Calculated properties

Calculations on Rb2PtC2 in P-3m1, #164 (lattice fixed to that of Cs2PtC2) with HSE06 yield a calculated E_gap of 1.6 eV.